With HSE06, we obtain for W3Mo3Al2 (Pmm2) a DOS near EF (about ±0.4 eV) of 0.343 states/eV per atom. With PBEsol, we obtain for Li_Ni in ScMnNi₄ (F4̄3m, cubic) (sublattice concentration 1/16) a DOS near EF (about ±0.4 eV) of 0.838 states/eV per atom, a spin polarization P close to the Fermi level of -31.83 %, a net spin magnetisation per cell of 20.31 μB and a highest spin magnetic moment among all atomic sites of 3.789 μB. Calculations on Cl substituting for O in La3GaO (Pm-3m) (1 in 8) with WC yield a DOS near EF (about ±0.4 eV) of 0.727 states/eV per atom. With TM, we obtain for Pd_Au (site 2 of 3) in ordered LaAu₂Ga₁.₅Al₀.₅ (C222, orthorhombic) (sublattice concentration 1/12) a DOS near EF (about ±0.4 eV) of 0.515 states/eV per atom. With r²SCAN, we obtain for UMoB₄ (Cmmm, orthorhombic) a DOS near EF (about ±0.4 eV) of 0.517 states/eV per atom. With rev-vdW-DF2, we obtain for Bi_Ge (site 2 of 3) in BaSrGe₃ (C2/c, monoclinic) (sublattice concentration 1/18) a DOS near EF (about ±0.4 eV) of 0.424 states/eV per atom. Calculations on a neutral N interstitial in Hf2AlN MAX phase (P63/mmc) (32-atom cell) with PBEsol yield a DOS near EF (about ±0.4 eV) of 0.355 states/eV per atom. Calculations on O_N in Ti₄N (Cmmm, orthorhombic) (sublattice concentration 1/6) with HSEsol yield a DOS near EF (about ±0.4 eV) of 0.384 states/eV per atom. With PBEsol, we obtain for BaSr2ReO6 (I4/m) a DOS near EF (about ±0.4 eV) of 0.410 states/eV per atom, a spin polarization P close to the Fermi level of 32.54 % and a highest spin magnetic moment among all atomic sites of 0.354 μB. Calculations on TaPt₉Ga₂ (P4/mmm, tetragonal) with PBEsol yield a DOS near EF (about ±0.4 eV) of 0.409 states/eV per atom. Calculations on HfCoSi (Pnma) with HSE06 yield a DOS near EF (about ±0.4 eV) of 0.476 states/eV per atom. With PBEsol, we obtain for V substituting for Mo in A15 Mo3Ge (Pm-3n) (1 in 24) a DOS near EF (about ±0.4 eV) of 0.504 states/eV per atom. With BEEF-vdW, we obtain for Snᵢ⁰ in Nb₅SnGe₂ (Fmmm, orthorhombic) (simulation box of 32 atoms) a DOS near EF (about ±0.4 eV) of 0.536 states/eV per atom. Calculations on Mo_Pt in fcc Pt (sublattice concentration 1/27) with PBEsol yield a DOS near EF (about ±0.4 eV) of 1.336 states/eV per atom. With HSE06, we obtain for ordered Zr₁.₅Ti₁.₅TaN (Fmmm, orthorhombic) a DOS near EF (about ±0.4 eV) of 0.522 states/eV per atom. Calculations on In₄Ga₃As₂Sb₅ (P1, triclinic) with r²SCAN yield a DOS near EF (about ±0.4 eV) of 0.480 states/eV per atom. With HISS, we obtain for K₂NaZnF₆ (I4/m, tetragonal) a DOS near EF (about ±0.4 eV) of 0.332 states/eV per atom. Calculations on Ta3V8Au (P3m1) with LAK yield a DOS near EF (about ±0.4 eV) of 0.906 states/eV per atom. Calculations on Ge_In in HfCoPtIn (R3m, rhombohedral) (sublattice concentration 1/8) with r²SCAN yield a DOS near EF (about ±0.4 eV) of 0.207 states/eV per atom, a net spin magnetisation per cell of 0.013 μB and a highest spin magnetic moment among all atomic sites of 1.715 μB. Calculations on Pd substituting for Co in Co2FeAl (Fm-3m) (1 in 16) with PBEsol yield a DOS near EF (about ±0.4 eV) of 0.548 states/eV per atom, a spin polarization P close to the Fermi level of -27.26 %, a net spin magnetisation per cell of 40.22 μB and a highest spin magnetic moment among all atomic sites of 2.782 μB. With WC, we obtain for a neutral N interstitial in Ni3Sb (Pm-3n) (32-atom cell) a DOS near EF (about ±0.4 eV) of 0.906 states/eV per atom. With OFR2, we obtain for La₉Al₃N₂ (P3̄m1, trigonal) a DOS near EF (about ±0.4 eV) of 0.881 states/eV per atom. With r2SCAN-L, we obtain for hexagonal Sb₂Te a DOS near EF (about ±0.4 eV) of 0.168 states/eV per atom. Calculations on Ca_Mg in Mg₂YPt₉ (P4/mmm, tetragonal) (sublattice concentration 1/4) with PBEsol yield a DOS near EF (about ±0.4 eV) of 0.753 states/eV per atom. Calculations on Pd_Zn⁰ in NbPd₅Zn (P4/mmm, tetragonal) (simulation box of 28 atoms) with r²SCAN yield a DOS near EF (about ±0.4 eV) of 0.462 states/eV per atom. Calculations on Ag_Au in AuCu₅Zn₂ (Pbam, orthorhombic) (sublattice concentration 1/4) with r2SCAN+rVV10 yield a DOS near EF (about ±0.4 eV) of 0.278 states/eV per atom. Calculations on W_Al in D0c Pt₃Al (sublattice concentration 1/8) with PBEsol yield a DOS near EF (about ±0.4 eV) of 0.494 states/eV per atom. With r²SCAN, we obtain for Ti_Co⁰ in TiCoSn (P6₃/mmc, hexagonal) (simulation box of 36 atoms) a DOS near EF (about ±0.4 eV) of 0.824 states/eV per atom. Calculations on Ca2Rh6B (Fm-3m) with SCAN+rVV10 yield a DOS near EF (about ±0.4 eV) of 0.732 states/eV per atom. Calculations on V_Sr⁰ in SrIrZnGa (R3m, rhombohedral) (simulation box of 32 atoms) with HSE06 yield a DOS near EF (about ±0.4 eV) of 0.394 states/eV per atom. With MS-PBEl, we obtain for Hf_Zr in Zr₂PdAl₃ (R3̄m, rhombohedral) (sublattice concentration 1/8) a DOS near EF (about ±0.4 eV) of 0.819 states/eV per atom. With r2SCAN+D3(BJ), we obtain for Sn_Ga in AuGa₂ (I4/mmm, tetragonal) (doped at 1 in 16, biaxially strained by -1% in the (001) plane) a DOS near EF (about ±0.4 eV) of 0.270 states/eV per atom.